Calculated properties

amorphous InGaZnO4 of low density (4.75 g/cm³), Zn atom (bonded to 3 O; to 4 O without the defect; 2.59 Å from the defect) at an O vacancy holding two H (charge +2; as one H on metal and a hydroxyl; the missing O was bonded to 1 In, 1 Ga and 1 Zn; nearest metals Ga at 1.8 Å, In at 2.1 Å, Zn at 2.6 Å, Ga at 3.1 Å and Zn at 3.8 Å)
functional: DFT (r2SCAN)
remark: such values missed their lab check; a learned potential made the glass
⁶⁷Zn NQCC (C_Q): 54.5 MHz
quadrupolar asymmetry parameter ηQ: 0.24